Simulation summary

* bare Si(100) in the p(2×2) buckled-dimer reconstruction, C atom (in C2H6N; bonded to 3 H and N; 1.7 Å above the adsorbate-free surface's top heavy atom) of reacted Sn(NMe2)4 (split into C6H18N3Sn (on Si) and C2H6N (on Si)), coverage 0.85 per nm²: r²SCAN on r²SCAN+rVV10 geometries (remark: other products may be lower) Bader charge of C (ground state) 0.39 e, Bader charge of C (with the core hole, counting its charge) -0.77 e, adsorbate's gain of Bader electrons with the core hole (which overstates the charge transfer) 0.17
* clean W(110), C atom (in C8H10O2Ru; bonded to 2 H, C and Ru; one of 2 alike) of reacted tricarbonyl(2,3-dimethylbutadiene)ruthenium (split into C8H10O2Ru (on W) and CO (on W)), coverage 0.88 per nm²: r²SCAN on r²SCAN+rVV10 geometries (remark: other products may be lower) Bader charge of C (ground state) -0.15 e, range of the initial-state C 1s shifts over the like atoms (highest less lowest) 0.17 eV
* clean Cu(111), C atom (in C4H13AlN; bonded to 3 H and N; one of 2 alike) of reacted AlH3(NEtMe2) (split into C4H13AlN (on Cu) and H (on Cu)), coverage 1.14 per nm²: r²SCAN on r²SCAN+rVV10 geometries (remark: other products may be lower; the hole is probably overscreened in this small cell) Bader charge of C (with the core hole, counting its charge) -0.81 e, adsorbate's gain of Bader electrons with the core hole (which overstates the charge transfer) 0.53
* hydroxylated m-HfO2(-111) slab with 2.3 singly coordinated and 2.3 bridge-bonded OH groups per nm² of surface, C atom (in C13H17HfO; bonded to 3 H and C; one of 2 alike) of the adsorbed product of the step O-H* + Hf(MeCp)2Me(OMe) → O-Hf(MeCp)2(OMe)* + CH4, coverage 0.76 per nm²: r²SCAN on r²SCAN+rVV10 geometries (remark: the product may have lower forms) Bader charge of C (ground state) 0.09 e, Bader charge of C (with the core hole, counting its charge) -1.13 e, adsorbate's gain of Bader electrons with the core hole (which overstates the charge transfer) 0.12, range of the initial-state C 1s shifts over the like atoms (highest less lowest) 0.22 eV
* gaseous tris(tert-butyl)aluminium (Al(tBu)3), C atom (bonded to 3 H and C; one of 9 alike), isolated molecule: r²SCAN on r²SCAN+rVV10 geometries Bader charge of C (ground state) 0.01 e, Bader charge of C (with the core hole, counting its charge) -1.08 e, range of the initial-state C 1s shifts over the like atoms (highest less lowest) 0.21 eV
* dehydrated a-SiO2 (strained, exposed Si sites, 1.4 free OH nm⁻²), C atom (bonded to 3 C and Hf; one of 2 alike) of intact adsorbed Hf(MeCp)2Me(OMe), coverage 0.69 per nm²: r²SCAN on r²SCAN+rVV10 geometries (remark: one small patch, and a learned potential made the glass; the surface is metastable, as it has a lower form) Bader charge of C (ground state) -0.13 e, Bader charge of C (with the core hole, counting its charge) -1.27 e, adsorbate's gain of Bader electrons with the core hole (which overstates the charge transfer) 0.08, range of the initial-state C 1s shifts over the like atoms (highest less lowest) 0.32 eV
* 4H-SiC in No. 186, vacancy–Cl defect pair (V_Si–Cl_C), 4H polytype, charge -1, on the Si site with 4 C at 1.88 to 1.89 Å and the C site with 4 Si at 1.88 to 1.90 Å: r²SCAN Bader charge of C (mean over 3 atoms 2.4 Å from the defect's centre) -2.62 e, Bader charge of Si (mean over 3 atoms 2.7 Å from the defect's centre) 2.68 e, Bader charge of C (one atom 3.0 Å from the defect's centre) -2.73 e, Bader charge of Si (mean over 6 atoms 3.2 Å from the defect's centre) 2.74 e, Bader charge of Si (mean over 3 atoms 3.7 Å from the defect's centre) 2.75 e
* Mo(110)-(2×1) with 0.5 ML of O in threefold hollow sites, C atom (bonded to 3 H and C; C-C 1.53 Å) of intact adsorbed GaEt3, coverage 0.89 per nm²: r²SCAN on r²SCAN+rVV10 geometries (remark: at best metastable, as a reacted form is lower) Bader charge of C (ground state) -0.02 e, Bader charge of C (with the core hole, counting its charge) -1.09 e, adsorbate's gain of Bader electrons with the core hole (which overstates the charge transfer) 0.29
* Ru(0001) fully covered with fcc-site H, C atom (bonded to 2 C, and to 2 Ru of the surface) of intact adsorbed 3-hexyne, coverage 0.99 per nm²: r²SCAN on r²SCAN+rVV10 geometries (remark: at best metastable, as a reacted form is lower; a bond of the surface opens) Bader charge of C (ground state) -0.24 e, Bader charge of C (with the core hole, counting its charge) -1.09 e, adsorbate's gain of Bader electrons with the core hole (which overstates the charge transfer) 0.99
* clean Ta(110), C atom (in C8H10O2Ru; bonded to 3 C and Ru; one of 2 alike) of the adsorbed product of the step Ru(dmbd)(CO)3 → Ru(dmbd)(CO)2* + CO* (dmbd = 2,3-dimethylbutadiene), coverage 0.81 per nm²: r²SCAN on r²SCAN+rVV10 geometries (remark: the product may have lower forms; a charge-transfer final state, so the main line may lie higher) Bader charge of C (with the core hole, counting its charge) -1.20 e, adsorbate's gain of Bader electrons with the core hole (which overstates the charge transfer) 0.83
* amorphous Al2O3 with 7.2 OH per nm², C atom (bonded to 3 H and N) of intact adsorbed MeNH2, coverage 0.90 per nm²: r²SCAN on r²SCAN+rVV10 geometries (remark: one small patch, and a learned potential made the glass; the surface is metastable, as it has a lower form) Bader charge of C (ground state) 0.28 e, Bader charge of C (with the core hole, counting its charge) -0.78 e, adsorbate's gain of Bader electrons with the core hole (which overstates the charge transfer) 0.10
* bare amorphous InGaZnO4 substrate, C atom (bonded to 3 H and Si; one of 3 alike) of intact adsorbed SiHMe3, coverage 0.86 per nm²: r²SCAN on r²SCAN+rVV10 geometries (remark: one small patch, and a learned potential made the glass; at best metastable, as a reacted form is lower) Bader charge of C (ground state) -0.78 e, Bader charge of C (with the core hole, counting its charge) -1.43 e, adsorbate's gain of Bader electrons with the core hole (which overstates the charge transfer) 0.11, range of the initial-state C 1s shifts over the like atoms (highest less lowest) 0.06 eV
* clean Co(0001), C atom (in C2H5; bonded to 3 H and C, and to Co of the surface) of reacted EtI (split into C2H5 (on Co) and I (on Co)), coverage 1.19 per nm²: r²SCAN on r²SCAN+rVV10 geometries (remark: other products may be lower) Bader charge of C (ground state) 0.00 e, Bader charge of C (with the core hole, counting its charge) -1.09 e, adsorbate's gain of Bader electrons with the core hole (which overstates the charge transfer) 0.56
* bare, unpassivated (110) RuAl, C atom (bonded to 2 H and C, and to 2 Ru of the surface) of intact adsorbed C2H4, coverage 1.00 per nm²: r²SCAN on r²SCAN+rVV10 geometries Bader charge of C (ground state) -0.38 e, Bader charge of C (with the core hole, counting its charge) -1.26 e, adsorbate's gain of Bader electrons with the core hole (which overstates the charge transfer) 0.72
* gaseous pentacarbonyliron (Fe(CO)5), C atom (bonded to O and Fe; the lower in binding energy of 2 such; one of 3 alike), isolated molecule: r²SCAN on r²SCAN+rVV10 geometries Bader charge of C (ground state) 0.97 e, Bader charge of C (with the core hole, counting its charge) 0.42 e
* gaseous tert-butanethiol (tBuSH), C atom (bonded to 3 C and S), isolated molecule: r²SCAN on r²SCAN+rVV10 geometries Bader charge of C (ground state) -0.01 e, Bader charge of C (with the core hole, counting its charge) -0.99 e